cesium americium oxide (Cs5AmO6) (space group C2/m) was studied in r²SCAN, where its number of 2p electrons per oxygen atom in filled states equals 4.8 and its occupied O 2p band center relative to the valence band maximum equals -2.22 eV. TlCuSbBr6 (space group C2) was studied in r2SCAN+U+rVV10, where its mean Tl Bader volume equals 32.0 Å^3, its mean Cu Bader volume equals 12.4 Å^3, its mean Sb Bader volume equals 20.7 Å^3 and its mean Br Bader volume equals 37.4 Å^3.